We ran PBE+U on BiCo2O6Tl [P4mm, No. 99] and found that its formation energy per atom is -1.21 eV/atom.
When HfZr2NbO8 [P-4m2] is calculated with DFT-PBE (remark: doubtful: it includes the strain energy of another functional's geometry), the formation energy per atom is -3.14 eV/atom.